DFT results

Within r²SCAN, IrPdTi2 (P4/mmm, No. 123) is found to have an electrons per atom (filled shells, Ti 3d) of 2.8, a band centre from the Fermi level (filled shells, Ti 3d) of -2.19 eV, an electrons per atom (filled shells, Ir 5d) of 7.9, a band centre from the Fermi level (filled shells, Ir 5d) of -3.59 eV, an electrons per atom (filled shells, Pd 4d) of 9.3 and a band centre from the Fermi level (filled shells, Pd 4d) of -3.74 eV.
Au4Ca3Sn (R-3m, No. 166) was studied in r²SCAN, where its electrons per atom (filled shells, Au 5d) equals 9.8, its band centre from the Fermi level (filled shells, Au 5d) equals -4.61 eV, its electrons per atom (filled shells, Sn 5s) equals 1.8, its band centre from the Fermi level (filled shells, Sn 5s) equals -7.06 eV, its electrons per atom (filled shells, Sn 5p) equals 3.4 and its band centre from the Fermi level (filled shells, Sn 5p) equals -2.76 eV.
Within r2SCAN+rVV10, C7H11CuI2N2 (C2/m, No. 12) is found to have an electrons per atom (filled shells, N 2p) of 3.3, a band centre from the valence band top (filled shells, N 2p) of -7.23 eV, an electrons per atom (filled shells, H 1s) of 0.6, a band centre from the valence band top (filled shells, H 1s) of -6.91 eV, an electrons per atom (filled shells, Cu 3d) of 9.9 and a band centre from the valence band top (filled shells, Cu 3d) of -1.03 eV.
Within r²SCAN, Ag2In2Zn (C2/c, No. 15) is found to have an electrons per atom (filled shells, Ag 4d) of 9.8, a band centre from the Fermi level (filled shells, Ag 4d) of -5.49 eV, an electrons per atom (filled shells, Zn 3d) of 10, a band centre from the Fermi level (filled shells, Zn 3d) of -7.91 eV, an electrons per atom (filled shells, In 5s) of 1.4 and a band centre from the Fermi level (filled shells, In 5s) of -5.36 eV.
Within r²SCAN, Fr2K4O5Zn2 (C2/m, No. 12) is found to have an electrons per atom (filled shells, K 3p) of 6.0, a band centre from the valence band top (filled shells, K 3p) of -13.06 eV, an electrons per atom (filled shells, Zn 3d) of 9.9, a band centre from the valence band top (filled shells, Zn 3d) of -5.17 eV, an electrons per atom (filled shells, O 2p) of 5.4 and a band centre from the valence band top (filled shells, O 2p) of -1.22 eV.
Within r²SCAN, Cu2Fe3Pt4 (C2/m, No. 12) is found to have an electrons per atom (filled shells, Fe 3d) of 6.5, a band centre from the Fermi level (filled shells, Fe 3d) of -3.57 eV, an electrons per atom (filled shells, Pt 5d) of 9.1, a band centre from the Fermi level (filled shells, Pt 5d) of -3.75 eV, an electrons per atom (filled shells, Cu 3d) of 9.7 and a band centre from the Fermi level (filled shells, Cu 3d) of -2.79 eV.
Within r²SCAN, Hf2ZrNi4Ge4 (Immm) is found to have an electrons per atom (filled shells, Hf 5d) of 3.1, a band centre from the Fermi level (filled shells, Hf 5d) of -3.17 eV, an electrons per atom (filled shells, Zr 4d) of 3.2, a band centre from the Fermi level (filled shells, Zr 4d) of -2.64 eV, an electrons per atom (filled shells, Ni 3d) of 8.9 and a band centre from the Fermi level (filled shells, Ni 3d) of -2.38 eV.
Within r²SCAN, AlRh3Sc2 (P4/mmm, No. 123) is found to have an electrons per atom (filled shells, Sc 3d) of 1.8, a band centre from the Fermi level (filled shells, Sc 3d) of -2.84 eV, an electrons per atom (filled shells, Rh 4d) of 8.4, a band centre from the Fermi level (filled shells, Rh 4d) of -3.07 eV, an electrons per atom (filled shells, Al 3p) of 2.1 and a band centre from the Fermi level (filled shells, Al 3p) of -4.06 eV.
Within r²SCAN, Au11LaSn (C2/m, No. 12) is found to have an electrons per atom (filled shells, La 5d) of 2.0, a band centre from the Fermi level (filled shells, La 5d) of -3.47 eV, an electrons per atom (filled shells, La 4f) of 0.2, a band centre from the Fermi level (filled shells, La 4f) of -2.45 eV, an electrons per atom (filled shells, Au 5d) of 9.7 and a band centre from the Fermi level (filled shells, Au 5d) of -4.57 eV.
Within r²SCAN, PtRhSb (F-43m, No. 216) is found to have an electrons per atom (filled shells, Rh 4d) of 8.5, a band centre from the Fermi level (filled shells, Rh 4d) of -2.73 eV, an electrons per atom (filled shells, Pt 5d) of 9.1, a band centre from the Fermi level (filled shells, Pt 5d) of -4.01 eV, an electrons per atom (filled shells, Sb 5s) of 1.5 and a band centre from the Fermi level (filled shells, Sb 5s) of -11.26 eV.
Within r²SCAN, Ba3YPd2O9 (P63/mmc) is found to have an electrons per atom (filled shells, O 2p) of 5.0 and a band centre from the Fermi level (filled shells, O 2p) of -2.13 eV.
Co2Ge2Zn (Pmma, No. 51) was studied in r²SCAN, where its electrons per atom (filled shells, Ge 4p) equals 3.1 and its band centre from the Fermi level (filled shells, Ge 4p) equals -4.34 eV.